Crystal; Symmetry; Method; Average plasma frequency [eV]
NaAl5Ge; Amm2; r2SCAN+rVV10, from the Fermi surface; 5.48
cubic Fe2IrGe; #216; r2SCAN, from the Fermi surface; 5.56
Rh3In2S2 shandite; -; r2SCAN, from the Fermi surface; 3.06
Lu2Ir2Al; Immm; PBEsol, from the Fermi surface; 3.82
tetragonal ReAlSi; #123; PBE, from the Fermi surface; 1.83
trigonal CuTe2; #164; r2SCAN+rVV10, from the Fermi surface; 7.47
ThMn2Ga3; P6/mmm; r2SCAN, from the Fermi surface; 4.44
MgTi5N6; C2/m; r2SCAN, from the Fermi surface; 5.05